a-Al₂O₃ with an OH site density of 7.2 sites/nm², reaction O-H* + MoO2Cl2 → O-MoO2Cl* + HCl at a full inhibitor layer of aniline (bound by aniline + OH* → C6H6N* + H2O; 4.5 per nm²), less one molecule per cell,, 10 Pa gas pressure, 1.11 nm² cell by transition-state theory on HSE06-D3(BJ)//r2SCAN+rVV10 (remark: not checked against measurements; from a constrained structure, not a true saddle; one patch of a glass that a learned potential made; the slab has a lower form; with estimated vibrations) => Arrhenius activation energy of the reaction from the adsorbed state (400 °C) 0.79 eV, log10 of the rate constant of the reaction from the adsorbed state in s⁻¹ (400 °C) 7.3, log10 of the reaction probability per collision (400 °C) -6.7